Simulation summary

Compound	Space group	Case	Method	Remark	Energy of substitution [eV]
Ca3Pt2Ga4	C2/m	Co substituting for Pt, 1 in 6	DFT (r2SCAN)	-	2.49
Sc4SiS3	I4/mmm	Se substituting for S (site 1 of 2), 1 in 12	hybrid DFT (HSE06)	-	0.55
BNbO4	F-43m	N substituting for O, 1 in 16	DFT (PBEsol)	-	5.16
Rb4PtAs2	R-3m	Te substituting for As, 1 in 8	DFT (r2SCAN)	-	-1.40
AlInZr₂	I4̄m2, no. 119	Ti_Zr (site 1 of 2), site fraction 1/18	hybrid DFT (HSE06)	-	0.40
Ni₆Ti₅Mg	C2/m, no. 12	Sc_Ti (site 2 of 3), site fraction 1/10	DFT (r2SCAN)	-	-0.08
luzonite Cu₃AsS₄	-	Co_Cu (site 1 of 2), site fraction 1/15	hybrid DFT (HSE06)	doubtful: it includes the strain energy of another functional's geometry	2.10
GaPt₂Ti	Pmmn, no. 59	Ge_Ga, site fraction 1/8	DFT (PBEsol)	-	0.53